film of hexagonal LaGa2 (0001) on orthorhombic BaBr2 (001) | r2SCAN+rVV10 | d_min (film–substrate) 3.07 Å | interfacial dipole energy 1.59 eV
film of cubic TaIr3 (111) on trigonal CaCd2Sb2 (0001) | r2SCAN+rVV10 | d_min (film–substrate) 2.75 Å | interfacial dipole energy 2.13 eV
film of cubic CoGa (111) on rhombohedral Al2O3 (0001) | r2SCAN+rVV10 | d_min (film–substrate) 2.03 Å | interfacial dipole energy 0.384 eV
film of cubic MgO (100) on SiC (100) [F-43m], coincidence cell 2 | r2SCAN+rVV10 | d_min (film–substrate) 1.75 Å | interfacial dipole energy -3.52 eV
I4/mmm TiAl3(001) on Fm-3m NaCl(100) | r2SCAN+rVV10 | d_min (film–substrate) 2.67 Å | interfacial dipole energy 2.24 eV
film of cubic NiAl (110) on tetragonal SnO2 (110), coincidence cell 2 | r2SCAN+rVV10 | d_min (film–substrate) 1.89 Å | interfacial dipole energy -1.18 eV
film of tetragonal Zr3GeO8 (001) on SiO2 (001) [P41212] | r2SCAN+rVV10 | d_min (film–substrate) 1.65 Å
R-3m SrSn2As2(0001) on R-3 ZnSnF6(01-12) | r2SCAN+rVV10 | d_min (film–substrate) 2.86 Å | interfacial dipole energy -1.88 eV
film of orthorhombic CaH2 (001) on 4H SiC (0001)A | r2SCAN+rVV10 | d_min (film–substrate) 1.62 Å
film of TiSi2 (021) [Cmcm] on cubic ZnS (110) | r2SCAN+rVV10 | d_min (film–substrate) 2.17 Å | interfacial dipole energy 0.381 eV
film of cubic ZnAl2O4 (100) on cubic MgAl2O4 (100), coincidence cell 2 | r2SCAN+rVV10 | d_min (film–substrate) 1.91 Å
film of cubic PtAl (111) on cubic BAs (111)A, coincidence cell 4 | r2SCAN+rVV10 | d_min (film–substrate) 2.19 Å | interfacial dipole energy 0.297 eV